1. tetragonal HfNV<sub>2</sub> (space group P4/nmm, tetragonal): HSE06 (remark: without LO-TO splitting) maximum zone-center phonon frequency (no LO-TO splitting) 536 cm^-1